Formula, Case, Method, Remark, Result
Gd-doped monoclinic Hf0.25Zr0.75O2 (P21/c) with Gd on 6.25% of cation sites and charge-compensating vacancies on 1.56% of O sites, "cell and ions relaxed to zero stress, single Zr23Hf7Gd2O63 SQS cell", r2SCAN+rVV10, -, mass density ρ 6.835 g cm⁻³; effective polar phonon frequency 343 cm⁻¹
an O vacancy with added N near the interface of amorphous HfO2 on amorphous SiO2, 0.3 Å into the amorphous HfO2 from interface 1, DFT-r2SCAN, one site in one model; shallow levels aren't counted, equilibrium charge state for EF = E_VBM of a-HfO2 2 e; thermodynamically stable charge state for EF at the a-HfO2 CBM -1 e